First-principles data

formula	space group	system	theory	result
Bi2Sr5O2	P4/mmm, #123	-	HSE06	unit-cell parameter a 5.085 Å; lattice parameter c 10.06 Å; ρ_calc 5.670 g/cm³; average nearest-neighbor distance ⟨dNN⟩ 2.721 Å; Sr–neighbour distance averaged over the 2 closest atoms 2.541 Å
Mg4Si3GeN8	P1	-1.2% uniaxial strain along [010]	r²SCAN	unit-cell parameter a 5.034 Å; cell parameter along the b axis 5.263 Å; lattice parameter c 6.529 Å; ρ_calc 3.515 g/cm³; average nearest-neighbor distance ⟨dNN⟩ 1.828 Å; d_min(Si–first shell) 1.736 Å